First-principles data

| formula | space group | functional | formation enthalpy [eV/atom] | measured |
|---|---|---|---|---|
| Sc<sub>2</sub>Ti<sub>6</sub>C<sub>7</sub> | No. 12 | r2SCAN | -0.89 | - |
| Ca<sub>3</sub>GeSe<sub>2</sub>S<sub>2</sub> | No. 144 | r²SCAN+rVV10 | -1.85 | - |
| carborundum | No. 186 | r2SCAN | -0.26 | SiC (β, F-43m): formation enthalpy = -65.27 kJ/mol (298.15 K) |
| Ba<sub>6</sub>Mg<sub>2</sub>Bi | No. 189 | r²SCAN+rVV10 | -0.32 | - |
| NaB3As | P-3m1 | r2SCAN | -0.18 | - |
| NaCa<sub>6</sub>GdF<sub>16</sub> | No. 187 | r2SCAN | -3.98 | - |
| Hf<sub>2</sub>ZrTa<sub>4</sub>N<sub>8</sub> | No. 10 | PBEsol | -1.49 | - |
| Mg2GeSiP4 | I-4 | r²SCAN+rVV10 | -0.46 | - |
| ordered Hf<sub>0.2</sub>Ti<sub>0.8</sub>Ni<sub>3</sub> | No. 83 | r2SCAN | -0.45 | - |
| SrCaLaIn<sub>5</sub>As<sub>6</sub> | No. 156 | r²SCAN+rVV10 | -0.85 | - |
| Ba<sub>2</sub>PdO<sub>3</sub> | No. 71 | r²SCAN+rVV10 | -2.26 | - |
| Al<sub>3</sub>BC<sub>3</sub> | No. 165 | r2SCAN | -0.22 | - |